SnPb2STeSe (space group Cmcm) by LAK (remark: doubtful: the cells may differ in a second way, such as a distortion that only some of them made, so their differences needn't come from the stated change) → calculated band gap 0.72 eV
Ga3Pd2RhMg3 (space group P-62m), In atom occupying a Mg lattice site, substitution level 1/9 by TM → density of states within about 0.4 eV of the Fermi level 0.408 states/eV per atom
Pb4SSe2Te (space group P4/mmm), (110) face, 6.2-Å-thick slab by DFT-PBEsol → ionization energy 4.27 eV
SiSn (space group I-4), Pb atom occupying a Si lattice site (next to 4 Si), substitution level 1/15 by DFT-r2SCAN → lattice constant a 9.557 Å, lattice constant c 6.048 Å, mean distance from the doped site to its 4 nearest neighbours 2.653 Å, change in volume per atom 2.770 %
In2CuAu8 (space group Immm), (001) face, 5.9-Å-thick slab by DFT-r2SCAN (remark: doubtful) → work function 4.73 eV
ZnTe, Mo atom occupying a Zn lattice site, substitution level 1/16 by DFT-r2SCAN → lattice constant a 6.120 Å, mean distance from the doped site to its 4 nearest neighbours 2.649 Å, change in volume per atom 0.311 %
Sn2Rh2Sr (space group I4/mmm), (100) face, 8.8-Å-thick slab by OFR2 → work function 3.81 eV
Mo4TaTi (space group Cmmm), (100) face, 6.7-Å-thick slab by r2SCAN+SOC → work function 4.62 eV
Al5Co2Ta (space group I4/mmm), (100) face, 3.9-Å-thick slab by DFT-r2SCAN → work function 4.47 eV
ZnHgSe2, (100) surface slab, film thickness ca. 11 Å, Miller–Bravais indices {10-10} in the hexagonal parent, Te substitution at the outermost Se positions by DFT-PBEsol → mean distance to the nearest neighbour 2.501 Å, height between the outermost atoms 9.523 Å, distance from a replaced site to the nearest atom of the rest of the film 2.513 Å
KScRu2O6 (space group Imm2), (100) surface, 11.3 Å film by BEEF-vdW (remark: doubtful: it includes the strain energy of another functional's geometry) → surface energy 0.92 J/m2
Fe5Si (space group P4/mmm), Ge atom occupying a Si lattice site, substitution level 1/4 by DFT-r2SCAN → density of states within about 0.4 eV of the Fermi level 0.699 states/eV per atom, spin polarisation near the Fermi level -46.95 %, net spin moment of the cell 45.47 μB, largest spin moment on one atom 2.656 μB